DFT (r2SCAN) run on Pd6YGe (space group P4/mmm) finished: ρλ along the worst axis = 24.7 ×10⁻¹⁶ Ω m²
DFT (r2SCAN) run on NiLa6Ge2 (space group P-62m) finished: ρλ along the worst axis = 24.7 ×10⁻¹⁶ Ω m²
DFT (r2SCAN) run on Zn2AuRh (space group P4/mmm) finished: ρλ along the worst axis = 18.9 ×10⁻¹⁶ Ω m²
DFT (r2SCAN) run on ordered SrGa0.5Al3.5 (space group P-4m2) finished: ρλ along the worst axis = 77.6 ×10⁻¹⁶ Ω m²